DFT results

DFT (PBEsol) run on rhombohedral HfO3Zn [R3c] finished: lattice constant a = 5.264 Å, unit cell dimension c = 14.27 Å, D_calc = 8.492 g/cm³, mean nearest-neighbour (NN) spacing = 2.003 Å, average bond length from Hf to its 6 closest atoms = 2.079 Å
mBJ run on rhombohedral CrNaSe2 [R-3m], Cd substituting for Na, 1 in every 7 substituted finished: total magnetization of the cell = 22 Bohr magnetons, maximum atom-resolved spin moment = 3.002 Bohr magnetons
DFT (PBE) run on MoS2, two-dimensional structure finished: E_vac − E_CBM = 4.25 eV
DFT (PBEsol) run on orthorhombic In (0 0 1) surface [Cmce], film 12.6 angstroms in thickness finished: mean nearest-neighbour (NN) spacing = 2.892 Å, slab thickness between the outermost nuclei = 10.15 Å, separation of the closest pair of atoms = 2.873 Å
MACE-MPA-0 (machine-learned potential) run on orthorhombic Ge3Pt2SiZr2 [Pmm2] finished: bulk modulus K = 130 GPa
DFT (LDA) run on wurtzite InSb (10-10) surface, film 11.9 angstroms in thickness (remark: doubtful: it includes the strain energy of another functional's geometry) finished: γ_surf = 0.44 J/m2
HSEsol run on monoclinic Al2GaInO6 [Cm] (remark: doubtful: it includes the strain energy of another functional's geometry) finished: ΔE_mix vs. Cm GaAlO3 and Cm InAlO3 = -27.05 meV per atom
HSE06@PBE run on cubic CdIn4O8Zn [F-43m] finished: calculated band gap = 2.60 eV
DFT (r2SCAN) run on 6H-CSi, Ga substituting for Si (site 1 of 3), 16.7% Ga-doped (remark: doubtful) finished: total magnetization of the cell = 0.148 Bohr magnetons, maximum atom-resolved spin moment = 0.047 Bohr magnetons
DFT (PBEsol) run on Bi2Sb2S3Te3, Cl substituting for S (next to 3 Sb) in a sheet, 1 in 6 finished: lattice constant a = 4.216 Å, unit-cell parameter b = 7.092 Å, out-of-plane distance between the outermost atoms = 7.118 Å, ⟨dNN⟩ (dopant site, 3-fold coordination) = 2.895 Å, areal strain based on area per atom = 2.434 %
DFT (PBE) run on zircon-type O4SiZr finished: lattice constant a = 6.677 Å, unit cell dimension c = 6.030 Å, D_calc = 4.529 g/cm³, mean nearest-neighbour (NN) spacing = 1.725 Å, separation of the closest pair of atoms = 1.640 Å; vs experimental value: a = 6.604, c = 5.98 Å (zircon, natural, 1.2 wt% HfO2), density 4.65 g/cm³ (zircon, specific gravity)
DFT (PBEsol) run on trigonal AsGa2P (11-20) surface [P3m1], film 3.9 angstroms in thickness finished: γ_surf = 0.58 J/m2